{"formula": "Gd3AgSiS7", "sg": "#173", "xc": "r²SCAN", "main component Vzz of the EFG tensor at Si [×10²¹ V/m²]": -1.07, "(Vxx − Vyy)/Vzz at the Si site": 0.00}
{"formula": "Pb2MnAlO2(BO3)2", "sg": "#14", "xc": "r2SCAN+U", "main component Vzz of the EFG tensor at Pb [×10²¹ V/m²]": -23.7, "(Vxx − Vyy)/Vzz at the Pb site": 0.95, "main component Vzz of the EFG tensor at Mn [×10²¹ V/m²]": -1.82, "(Vxx − Vyy)/Vzz at the Mn site": 0.24, "Mn quadrupolar coupling magnitude [MHz]": 14.6, "highest ν_NQR(Mn) [MHz]": 4.32}
{"formula": "C14H28CuN2O12S2", "sg": "#2", "xc": "r2SCAN+rVV10", "main component Vzz of the EFG tensor at N [×10²¹ V/m²]": 2.54, "(Vxx − Vyy)/Vzz at the N site": 0.24, "N quadrupolar coupling magnitude [MHz]": 1.25, "highest ν_NQR(N) [MHz]": 1.02, "main component Vzz of the EFG tensor at Cu [×10²¹ V/m²]": -16.4, "(Vxx − Vyy)/Vzz at the Cu site": 0.06}
{"formula": "Ag2UO2(SeO3)2", "sg": "#14", "xc": "r²SCAN", "main component Vzz of the EFG tensor at U [×10²¹ V/m²]": 93.6, "(Vxx − Vyy)/Vzz at the U site": 0.15}